Task: estimate the r²SCAN+rVV10 result for the (010) surface of In2Se (Pnnm) (ending in In over Se).
Answer: E_surf 0.39 J m⁻²